Calculated properties

TaF5 on Ir(111) precovered with 0.25 ML O in fcc sites, (2×2) cell, molecular adsorption, coverage 0.98 nm⁻²
functional: vdW-DF2
remark: a bond of the surface opens
shortest Ta-O bond length between adsorbate and surface: 1.92 Å

Ta(NMe2)5 adsorbed on Si(100)-(2×1), with one OH and one H on each dimer, and every OH on the same side of the row, molecular adsorption, coverage 0.85 nm⁻²
functional: r2SCAN+rVV10
shortest Ta-O bond length between adsorbate and surface: 2.55 Å
d_min(H···N) for O-H···N hydrogen bonds donated by the surface: 1.69 Å
largest adsorption-induced change in Ta-N bond length: 0.117 Å
largest adsorption-induced change in C-N bond length: 0.021 Å

Ta(NMe2)5 adsorbed on amorphous InGaZnO4 with 6.9 OH per nm², coverage 0.86 per nm², intact
functional: r2SCAN+rVV10
remark: one small patch, and a learned potential made the glass; the surface is metastable, as it has a lower form; at best metastable, as a reacted form is lower in r2SCAN+rVV10
shortest Ta-O bond length between adsorbate and surface: 2.11 Å
shortest N-Ga bond length between adsorbate and surface: 2.04 Å
d_min(H···N) for O-H···N hydrogen bonds donated by the surface: 1.98 Å
largest adsorption-induced change in Ta-N bond length: 0.305 Å
largest adsorption-induced change in C-N bond length: 0.028 Å
largest adsorption-induced change in C-H bond length: -0.011 Å

TaBr5 adsorbed on the α-cristobalite SiO2 (101) surface (4.9 single silanols nm⁻²), molecular adsorption, coverage 0.61 nm⁻²
functional: r2SCAN+rVV10
shortest Ta-O bond length between adsorbate and surface: 2.33 Å
d_min(H···Br) for O-H···Br hydrogen bonds donated by the surface: 2.48 Å
largest adsorption-induced change in Br-Ta bond length: -0.074 Å